Calculated properties

formula	case	method	remark	result
clean TiN (100) facet	reaction [C2H3O2]* + Ru(EtCp)2 → EtCp* + [C2H3O2]Ru(EtCp)* (Ru(EtCp)2 = bis(ethylcyclopentadienyl)ruthenium) at a full inhibitor layer of acetic acid (bound by AcOH → C2H3O2* + ½ H2; 5.6 per nm²), 1.78 nm² periodic slab, gas held at 10 Pa	transition-state theory on optB88-vdW//r²SCAN+rVV10	not checked against measurements; from a constrained structure, not a true saddle; the final products' energy is unknown; with estimated vibrations	log10 of the net rate per site in s⁻¹ at 150 °C, ignoring competing reactions -51.2; log10 of the net rate per site in s⁻¹ at 250 °C, ignoring competing reactions -41.6; log10 of the net rate per site in s⁻¹ at 350 °C, ignoring competing reactions -35.0
bare Cu(111)	reaction SiH4 → SiH3* + H*, 0.88 nm² cell, gas at 10 Pa	transition-state theory on optB88-vdW//r²SCAN+rVV10	r2SCAN+rVV10 missed its lab check on sticking probabilities; assumes that the H is carried off; the saddle may be that of another motion	log10 of the net rate per site in s⁻¹ at 150 °C, ignoring competing reactions 2.8; log10 of the net rate per site in s⁻¹ at 250 °C, ignoring competing reactions 2.7; log10 of the net rate per site in s⁻¹ at 350 °C, ignoring competing reactions 2.6; log10 of the net rate per site in s⁻¹ at 450 °C, ignoring competing reactions 2.5
amorphous SiO2 with 4.1 OH per nm²	reaction Ru(chd)(CO)3 → Ru(chd)(CO)2* + CO (Ru(chd)(CO)3 = tricarbonyl(1,3-cyclohexadiene)ruthenium) at a full inhibitor layer of butylphosphonic acid (bound by BuPO3H2 + OH* → PC4H10O3* + H2O; 3.4 per nm²), 1.45 nm² cell, gas at 10 Pa	transition-state theory on ωB97M-V//r²SCAN+rVV10	not checked against measurements; from a constrained structure, not a true saddle; one patch of a glass that a learned potential made; the final products' energy is unknown; the slab has a lower form; with estimated vibrations	log10 of the net rate per site in s⁻¹ at 150 °C, ignoring competing reactions -40.4; log10 of the net rate per site in s⁻¹ at 250 °C, ignoring competing reactions -32.8; log10 of the net rate per site in s⁻¹ at 350 °C, ignoring competing reactions -27.5
amorphous Al<sub>2</sub>O<sub>3</sub> with 7.2 OH/nm²	reaction OH* + triazole → C2H2N3* + H2O (triazole = 1,2,4-triazole), 1.11 nm² periodic slab, gas held at 10 Pa	transition-state theory on r²SCAN+rVV10	this method missed its lab check on sticking probabilities; a lower path may exist; includes a surface proton's move; one patch of a glass that a learned potential made; other bonds change too; the slab has a lower form	log10 of the net rate per site in s⁻¹ at 150 °C, ignoring competing reactions -2.6; log10 of the net rate per site in s⁻¹ at 250 °C, ignoring competing reactions 0.9; log10 of the net rate per site in s⁻¹ at 350 °C, ignoring competing reactions 1.6; log10 of the net rate per site in s⁻¹ at 450 °C, ignoring competing reactions 1.4
amorphous Si3N4 with 4.3 NH2 and 4.3 NH per nm²	reaction N-H* + RuCp2 → N-Ru(C5H5)* + CpH (RuCp2 = bis(cyclopentadienyl)ruthenium) at a full inhibitor layer of acetic acid (bound by AcOH + NH2* → C2H3O2* + NH3; 4.3 per nm²), less one molecule per cell,, 1.16 nm² cell, gas at 10 Pa	transition-state theory on rev-vdW-DF2//r²SCAN+rVV10	not checked against measurements; its edge-sharing tetrahedra may be unusually reactive; one patch of a glass that a learned potential made; the slab has a lower form; with estimated vibrations	log10 of the net rate per site in s⁻¹ at 150 °C, ignoring competing reactions -31.9; log10 of the net rate per site in s⁻¹ at 250 °C, ignoring competing reactions -25.9; log10 of the net rate per site in s⁻¹ at 350 °C, ignoring competing reactions -21.8
amorphous MoO<sub>3</sub> with 4.1 × 10¹⁴ OH/cm² (model of Mo native oxide)	reaction O-H* + MoO2Cl2 → O-MoO2Cl* + HCl at a full inhibitor layer of (dimethylamino)trimethylsilane (bound by SiMe3(NMe2) + H* → SiC3H9* + C2H7N; 2.7 per nm²), 1.46 nm² periodic slab, gas held at 10 Pa	transition-state theory on optB88-vdW//r²SCAN+rVV10	not checked against measurements; a surface atom is drawn up, over an unknown barrier; from a constrained structure, not a true saddle; one patch of a glass that a learned potential made; the products lie above the transition state; with estimated vibrations	log10 of the net rate per site in s⁻¹ at 250 °C, ignoring competing reactions 0.8; log10 of the net rate per site in s⁻¹ at 400 °C, ignoring competing reactions 0.4; log10 of the net rate per site in s⁻¹ at 550 °C, ignoring competing reactions 0.2
amorphous Ta<sub>2</sub>O<sub>5</sub> with 4.7 OH/nm²	reaction C4H10O3P* + H2 → BuPO3H2 + H* at a full inhibitor layer of butylphosphonic acid (bound by BuPO3H2 + OH* → PC4H10O3* + H2O; 4.7 per nm²), 1.27 nm² periodic slab, gas held at 10 Pa	transition-state theory on rev-vdW-DF2//r²SCAN+rVV10	r2SCAN+rVV10 missed its lab check on layers' densities and losses; one patch of a glass that a learned potential made; the loss may only thin the layer; the reference surface relaxed to a lower form; the slab has a lower form	log10 of the net rate per site in s⁻¹ at 150 °C, ignoring competing reactions -18.6; log10 of the net rate per site in s⁻¹ at 250 °C, ignoring competing reactions -13.0; log10 of the net rate per site in s⁻¹ at 350 °C, ignoring competing reactions -9.1; log10 of the net rate per site in s⁻¹ at 450 °C, ignoring competing reactions -6.4
bare Ru(0001) slab	reaction Ru(acac)2(CO)2 → Ru(acac)2(CO)* + CO* (Ru(acac)2(CO)2 = bis(acetylacetonato)dicarbonylruthenium) at a full inhibitor layer of (dimethylamino)trimethylsilane (bound by SiMe3(NMe2) → SiC5H14N* + ½ H2; 1.9 per nm²), 1.57 nm² periodic slab, gas held at 10 Pa	transition-state theory on r²SCAN+rVV10	not checked against measurements; a lower path may exist; from a constrained structure, not a true saddle; the inhibitors move aside, over an unknown barrier; the product can fall back, so it assumes a further step that takes 1 s; the top may be a constrained point on the way into the layer; with estimated vibrations	log10 of the net rate per site in s⁻¹ at 150 °C, ignoring competing reactions -5.7; log10 of the net rate per site in s⁻¹ at 250 °C, ignoring competing reactions -3.0; log10 of the net rate per site in s⁻¹ at 350 °C, ignoring competing reactions -4.5